β-Si3N4 (P63/m), vacancy of Si, charge 0, spin 1, about Cs symmetry, nucleus: N with 1 N at 1.50 Å and 2 Si at 1.73 to 1.77 Å, part of the defect, 3.86 Å from the atom with the most spin; DD-PBE0 on HSE06 geometries; ¹⁴N Fermi contact hyperfine constant -0.19 MHz; dipolar hyperfine coupling T of ¹⁴N (A∥ = A_iso + 2T) 0.06 MHz; C_Q(¹⁴N) 6.87 MHz; net unpaired spin inside the atomic Voronoi polyhedron -0.001 electrons